First-principles data

BaSrRhO3 (C2/m) was studied in r²SCAN, where its centroid of the phonon DOS equals 247 cm-1, its θ$_D$ (from mean phonon frequency) equals 473 K, its largest phonon band gap equals 109 cm-1, its zero-point energy (ZPE) equals 45.8 meV/atom and its c$_v$ at 298 K equals 0.346 J g⁻¹ K⁻¹.
Within r2SCAN+U, lanthanum chromium oxide (LaCrO₄) (I4₁/amd, #141) (remark: without LO-TO splitting) is found to have a maximum zone-center phonon frequency (no LO-TO splitting) of 868 cm-1.